{"compound": "silicon monovacancy near the interface of HfO2 with the (001) face of silicon", "system": "0.3 Å into the Si from interface 2, the lower (001) face of Si against HfO2, at a site bonded to 2 O + 2 Si", "method": "HSE06", "remark": "one site in one model; this method missed its lab check", "29Si isotropic hyperfine interaction at the main spin-bearing atom, charge state -3 [MHz]": -481.4}
{"compound": "homogeneous gas reaction SiCl(CH3)3 + Br → SiCl(CH2)(CH3)2 + HBr (abstraction by Br)", "method": "transition-state theory with Eckart tunneling on ωB97M-V//ωB97X-D3(BJ)", "remark": "a lower saddle may exist", "decadic logarithm of the reaction rate constant in cm³ per molecule per second at 100 °C in the high-pressure limit": -20.1, "decadic logarithm of the reaction rate constant in cm³ per molecule per second at 200 °C in the high-pressure limit": -18.2, "decadic logarithm of the reaction rate constant in cm³ per molecule per second at 300 °C in the high-pressure limit": -17.0, "decadic logarithm of the reaction rate constant in cm³ per molecule per second at 400 °C in the high-pressure limit": -16.1}
{"compound": "a-GaZnO (Ga:Zn = 2:1)", "system": "O atom (bonded to 2 Ga and 1 Zn; 2.81 Å from the defect) at an O vacancy (charge +2; the missing O was bonded to 3 Ga; nearest metals Ga at 2.3 Å, Ga at 2.4 Å, Ga at 2.7 Å, Zn at 2.9 Å and Ga at 3.1 Å)", "method": "r²SCAN", "remark": "not checked against measurements; a learned potential made the glass; includes a lasting rearrangement of the glass; without the cell's charged background, about 0.2 eV higher per unit of positive charge; with the core hole its sign may differ", "O 1s BE shift (initial state only) vs. mean O BE of the defect-free film [eV]": -0.12, "O 1s BE shift (initial state only, same atom, defective minus pristine) [eV]": 0.22}
{"compound": "Ta", "space_group": "Im-3m", "system": "Ni on Ta's site at the 1/2⟨111⟩ edge dislocation, Burgers vector 1/2⟨111⟩, line along ⟨112⟩, glide plane (110), one defect per 8.0 Å of line", "method": "PBEsol", "remark": "the same calculation in r2SCAN missed its lab check", "defect–dislocation binding energy, positive for attraction [eV]": 0.88}
{"compound": "CHC* → C2* + H* on the Al-terminated Ni2Al3(10-11) surface", "method": "rev-vdW-DF2", "remark": "this method missed its lab check", "E_TS − E_IS, with the adsorbed reactant as initial state [eV]": 1.04}
{"compound": "the reaction COOH* → CO2* + H* on Hf/N-terminated HfN(100)", "method": "rev-vdW-DF2", "remark": "this method missed its lab check", "E_TS − E_IS, with the adsorbed reactant as initial state [eV]": 1.09}
{"compound": "gas-phase dissociation As(OH)(OiPr)2 → As(OH)(OiPr) + OiPr", "method": "B2GP-PLYP-D3(BJ)//ωB97X-D3(BJ)", "remark": "not checked against measurements", "0 K bond dissociation energy [eV]": 3.50}
{"compound": "(101) face of α-cristobalite SiO2 bearing 2.4 –OSi(CH3)3 and 2.4 –OH groups per square nanometer", "system": "band of the antisymmetric deformation of CH3 bonded to Si (6 modes per cell) at the reacting site before the step O-H* + HfCl4 → O-HfCl3* + HCl, 1.6 nm² cell", "method": "rev-vdW-DF2", "remark": "such values missed their lab check in r2SCAN+rVV10; one of several forms of this termination", "intensity-weighted ⟨ν̃_harm⟩ [cm^-1]": 1408}
{"compound": "4H-SiC", "space_group": "P63mc, no. 186", "system": "F–Mg complex (F_i–Mg_Si), on the quasi-cubic site of Si, net spin 1 μB at charge 0 and 0 μB at charge -1", "method": "HISS", "remark": "such barriers missed their lab check, and real ones can be far lower", "classical barrier for electron capture at charge state 0 (configuration-coordinate diagram) [eV]": 2.37, "Marcus-theory energy barrier to electron capture, initial charge 0 [eV]": 1.14, "Marcus barrier for hole capture in charge state -1 [eV]": 0.26}
{"compound": "CH3CH2CH2* → CH3CH2CH* + H* on Al/Cu-terminated θ-CuAl2(101)", "method": "r2SCAN+rVV10//rev-vdW-DF2", "remark": "the same calculation in rev-vdW-DF2 missed its lab check", "E_TS − E_IS, with the adsorbed reactant as initial state [eV]": 1.24}
{"compound": "hexagonal La2O3", "system": "substitutional Ti on the La site (Ti_La), net spin 1 μB at charge 0 and 0 μB at charge -1, in a metastable form at charge 0", "method": "HSE06", "remark": "the spin is unsure; a lower electronic state was found; one vibration describes it poorly; such values missed their lab check", "Huang–Rhys factor in charge state 0, starting from the geometry of charge state -1": 41, "effective phonon energy ħΩ in charge state 0, along the 0/-1 configuration coordinate [meV]": 23, "Huang–Rhys factor in charge state -1, starting from the geometry of charge state 0": 75, "effective phonon energy ħΩ in charge state -1, along the 0/-1 configuration coordinate [meV]": 16}
{"compound": "clean (10-10)-oriented GaN surface", "system": "C atom (in C4H10AlO; bonded to 3 H and Al) of reacted AlMe2(OiPr) (split into C4H10AlO (on Ga and N) and CH3 (on Ga)), coverage 1.01 per nm²", "method": "PBEsol ΔSCF on r2SCAN+rVV10 geometries", "remark": "not checked against measurements; other products may be lower", "C 1s BE shift from the gas-phase DMAI value for C with bonds to 3 H and Al [eV]": -0.80}